DFT results

cubic La2O3, boron incorporated on the oxygen sublattice (BO)
functional: DD-RSH-CAM
remark: r2SCAN misplaces the host's 4f levels; the host's gap may be too wide
(4+/2+) transition level above the valence band: 4.47 eV
(4+/2+) transition level below the conduction band: 1.74 eV
(2+/+) double donor level above the valence band: 4.99 eV
(2+/+) double donor level below the conduction band: 1.23 eV
(+/-) transition level above the valence band: 5.25 eV
(+/-) transition level below the conduction band: 0.97 eV

amorphous 2:1:2 indium-gallium-zinc oxide, Zn atom (with a share of the trapped electrons; neighbours O at 1.97, 2.03 and 2.11 Å; nearest metal In at 2.71 Å; 2.46 Å from the defect) at an O vacancy holding one H (charge -1; as H on metal; the missing O was bonded to 1 Ga and 3 Zn; nearest metals Zn at 1.7 Å, Ga at 2.1 Å, Zn at 2.5 Å, Zn at 2.8 Å and In at 2.8 Å)
functional: r2SCAN
remark: not checked against measurements; a learned potential made the glass; it may ionize in a larger cell; metals trap two of the electrons, and in HSE06 such forms are almost never as stable as charge +1; without the cell's charged background, about 0.2 eV higher per unit of positive charge; with the core hole its sign may differ
initial-state Zn 1s core-level binding energy shift relative to the Zn average in the defect-free film: 0.85 eV
initial-state Zn 1s core-level binding energy shift relative to the same atom in the defect-free structure: 1.00 eV

Si-Si oxidation step for Si in HCl/H2O2/H2O solution (cluster model: SiH2F-SiH3), 3 extra explicit H2O, preassociated etchant at 1 mol/L, concerted oxidation
functional: B3LYP-D4/C-PCM
remark: this method missed its lab check
increase in Gibbs energy at 25 °C across the pair of points setting the barrier in ωB97M-V: 78.8 kJ mol⁻¹

zinc-blende GaP, cobalt incorporated on the gallium sublattice (CoGa), M_tot = 2 μ_B at q = 0, M_tot = 3 μ_B at q = -1
functional: DD-r2SCAN
remark: depends on the cell's size; from an extrapolated curve; such barriers missed their lab check, and real ones can be far lower
classical hole capture barrier at charge -1 from the configuration coordinate diagram: 0.23 eV

N2H4 coadsorbed with EtCp on Rh(211) (EtCp preadsorbed at 1.7 nm⁻²), simulation cell of 1.78 nm² in the surface plane
functional: rev-vdW-DF2
shortest interfacial N–Rh bond, adsorbate N to surface Rh: 2.16 Å
longest N–H bond in the adsorbed species: 1.04 Å
intramolecular N–N bond length of the adsorbed species: 1.46 Å

gaseous Co(NH2)(cod), name: amido(1,5-cyclooctadiene)cobalt
functional: ωB97M-V without VV10//ωB97X-D3(BJ)
remark: not checked against measurements
static electronic polarizability (αxx + αyy + αzz)/3: 19.4 Å3

InP (F-43m), carbon on the indium sublattice at the P-core 90° Shockley partial dislocation, Burgers vector 1/6⟨112⟩, line along ⟨110⟩, glide plane (111), core structure: glide set, with the double-period reconstruction, one defect per 16.7 Å of line
functional: r2SCAN
remark: this method missed its lab check in Si
segregation energy from the bulk (charge state +1) to the dislocation core (charge state 0), Fermi level at mid-gap, sign chosen so that positive means attraction: 0.95 eV
defect–dislocation binding energy for q = +1, positive for attraction: 0.62 eV
defect–dislocation binding energy for q = 0, positive for attraction: 1.16 eV
defect–dislocation binding energy for q = -1, positive for attraction: 1.67 eV

4H-SiC, lanthanum incorporated on the carbon sublattice (LaC), 4H, C(h) site, q = +3, La off-site after relaxation, no phonon-carrier scattering, n_def = 1e20 cm⁻³
functional: HSE06 (partly with r2SCAN force constants) + T-matrix and Boltzmann transport
remark: the same calculation in r2SCAN missed its lab check on dopants that give free carriers; the defect's scattering is probably a little low; from a small supercell, whose images affect the defect strongly
mean phonon scattering rate at 2 THz due solely to defect-induced IFC changes: 0.77 ns⁻¹
mean phonon scattering rate at 3 THz due solely to defect-induced IFC changes: 5.9 ns⁻¹
mean phonon scattering rate at 4 THz due solely to defect-induced IFC changes: 58 ns⁻¹
mean phonon scattering rate at 6 THz due solely to defect-induced IFC changes: 190 ns⁻¹
mean phonon scattering rate at 8 THz due solely to defect-induced IFC changes: 240 ns⁻¹
mean phonon scattering rate at 12 THz due solely to defect-induced IFC changes: 200 ns⁻¹

CH3CH2I on chd-precovered Ru(0001) (1.9 chd/nm²), 1.59 nm² cell, chd: 1,3-cyclohexadiene
functional: optB88-vdW//rev-vdW-DF2
remark: the same calculation in rev-vdW-DF2 missed its lab check on clean surfaces; the clean surface's cell may differ in width
ΔE_ads relative to the clean surface (positive = weaker adsorption): 0.05 eV

Aurivillius-phase SrBi2Ta2O9 (Cmc2_1), lithium incorporated on the strontium sublattice (LiSr), using elemental reference phases for the atomic chemical potentials
functional: r2SCAN with HSE06 band edges
remark: not checked against measurements
defect formation energy with EF halfway between the VBM and CBM: 3.97 eV
stable charge state q at midgap EF: -1 e

TiB2 (P6/mmm), iron at an interstitial site (Fe_i)
functional: optB86b-vdW on r2SCAN geometries
remark: not checked against measurements; may not be converged with the cell's size
solution energy of Fe relative to bulk Fe: 7.39 eV

single interstitial Ti atom in a-LaAlO3, charge state q = +3, electron chemical potential at midgap, average over the cells' most stable sites
functional: PBEsol on r2SCAN geometries
remark: not checked against measurements; a learned potential made the glass
solution energy referenced to bulk Ti: -2.69 eV
solution energy relative to an isolated Ti atom: -8.51 eV

V_O–N complex near the a-Al2O3/1L-MoS2 interface, 1.5 Å into the a-Al2O3 from interface 1
functional: r2SCAN+rVV10
remark: one site in one model; includes a wider rearrangement of the stack; a lower structure may be missing; its depth differs with its charge; not checked against measurements
energy released on binding a free N atom, Fermi level at the valence band maximum of monolayer MoS2: 1.69 eV

amorphous 1:3:2 indium-gallium-zinc oxide, 11 non-hydroxyl O atoms (those within 4 Å of the defect) at interstitial H (charge -1; as a hydroxyl; nearest metals Ga at 2.4 Å, Ga at 2.7 Å, Ga at 2.7 Å, Zn at 2.7 Å and Zn at 2.7 Å)
functional: r2SCAN
remark: not checked against measurements; a learned potential made the glass; metals trap two of the electrons, and in HSE06 such forms are almost never as stable as charge +1; includes a lasting rearrangement of the glass; without the cell's charged background, about 0.2 eV higher per unit of positive charge
mean initial-state ΔEB(O 1s) relative to the same atoms with no defect: -0.14 eV

ZnS (P6_3mc), wurtzite, uniaxial tension along [0001], all other stress components relaxed
functional: HSE06 on r2SCAN geometries
remark: the same calculation in r2SCAN missed its lab check
theoretical tensile strength (estimated at the strain of the r2SCAN stress peak): 11.9 GPa

bare rutile SnO2(110), ordered monolayer of the amine C18H39N (R-NH2 → RNH2*, R = octadecyl), 3.11 molecules per nm², 2 per cell
functional: rev-vdW-DF2
remark: this kind of calculation missed its lab check; sensitive to the slab's thickness; such tilts were far too large
average tail tilt angle from the surface normal: 59 °

FE Hf0.5Zr0.5O2(111) (Pca2_1) between (111)-oriented iridium plates with no voltage across them, 6 cation planes thick, ordered alloy, fcc Ir strained to fit the film, abrupt single-domain model, polarization counted from cubic fluorite, polarized from bottom to top, with one O vacancy just above cation plane 4 from the bottom (by its place in the cubic fluorite), on a site that is threefold in the bulk, one per 45 Å², neutral cell, planes counted from the interface that the polarization points away from
functional: r2SCAN+rVV10
remark: not checked against measurements; the defect may be spread over several sites
out-of-plane polar offset Δz(cation–anion) at cation plane 1: -0.18 Å
out-of-plane polar offset Δz(cation–anion) at cation plane 2: -0.11 Å
out-of-plane polar offset Δz(cation–anion) at cation plane 3: -0.09 Å
out-of-plane polar offset Δz(cation–anion) at cation plane 4: 0.06 Å
out-of-plane polar offset Δz(cation–anion) at cation plane 5: 0.19 Å
out-of-plane polar offset Δz(cation–anion) at cation plane 6: 0.27 Å

Ge(111) terminated with one H per outermost Ge atom, etch step (*Ge)3GeBr + HCl(g) → (*Ge)2GeBrCl + *GeH (HCl breaking the Ge-Ge back bond), lateral cell area of 1.25 nm²
functional: HSE06-D3(BJ)//r2SCAN+rVV10 with a ωB97M-V cluster correction
remark: not checked against measurements
reactant adsorption energy before reaction (negative means binding): -0.22 eV
reaction energy with the separated reactants as the zero of energy: 0.57 eV

the reaction BH3* → BH2* + H* on Mo(321) precovered with 1.8 acac per nm², 1.67 nm² cell, acac: acetylacetonate
functional: RPBE//rev-vdW-DF2
remark: the layer has a lower arrangement that the search missed; any barrier to entering the layer is left out
ETS relative to the gas-phase reactant: -2.35 eV

zinc-blende ZnSe, hydrogen at an interstitial site (H_i), charge -1, C2v symmetry, atom: the defect's H, with 2 Zn as neighbours
functional: r2SCAN
remark: the structure may be metastable in r2SCAN
maximum eigenvalue of the atom's 3×3 on-site Hessian block (all other atoms frozen): 6.60 eV/Å²
intermediate principal value of the onsite force-constant tensor Φii (all other atoms clamped): 4.41 eV/Å²
minimum principal value of the onsite force-constant tensor Φii (all other atoms clamped): 2.07 eV/Å²
harmonic zero-point energy difference (H minus D): 57 meV

InMe3 adsorbed on bare amorphous Al2O3, non-dissociative adsorption, θ = 0.90 nm⁻²
functional: r2SCAN+rVV10
remark: not checked against measurements; partly dissociated, with a bond stretched by over 18%; one small patch, and a learned potential made the glass; at best metastable, as a reacted form is lower in r2SCAN+rVV10
E_ads (negative for stable adsorption): -1.83 eV

W (Pm-3n), Li solute
functional: optB86b-vdW on r2SCAN geometries
remark: the same calculation in r2SCAN missed its lab check on differences between solutes
Q_vac (equilibrium, from the most stable site): 5.85 eV

HfSSe (S-Hf-Se from the bottom) on HfS2 bilayer sliding from AbC AbC to AbC BcA stacking, stacking notation starts at the bottom, capitals mark anions, common in-plane lattice imposed on the layers
functional: LDA
remark: not checked against measurements
lattice parameter a: 3.591 Å
Δ(V_vac,top − V_vac,bottom): -7.0 mV
half the magnitude of the change in 2D out-of-plane polarization on switching: 0.031 pC/m
sliding barrier out of AbC AbC stacking: 36.77 meV per unit cell
area-normalized sliding barrier from AbC AbC stacking: 3.293 meV/Å^2
sliding barrier out of AbC BcA stacking: 0.86 meV per unit cell

the reaction Ru(acac)3* → Ru(CH3C(O)CC(CH3)O)(acac)2* + H* on Al-terminated RuAl(100) precovered with 1.9 CH3CH(CH2)CH3 per nm², 1.61 nm² cell, acac: acetylacetonate
functional: harmonic transition-state theory on optB88-vdW//rev-vdW-DF2
remark: the same calculation in rev-vdW-DF2 missed its lab check on clean surfaces' barriers; any barrier to entering the layer is left out; may be too fast, as any rise to the separated fragments isn't counted
log10 of the probability of reaction per impinging gas molecule at 300 °C, provided the layer does not block it: 0.0